Computed values

Crystal & Symmetry & Theory & Remark & Mixing energy relative to Ge3SiO8 and Sn3SiO8 in the P2/m structure [meV/atom] \\
\hline
SnGe2SiO8 & P2/m & rigid-ion Morse (force field) & doubtful: the cell and its end members may not have kept one structure & 25.44 \\